DFT results

[r2SCAN+rVV10] Ba3Bi2Ca3In (P-62m, no. 189), element: F: absolute value of the volume change per inserted fluorine atom = 4.0 Å^3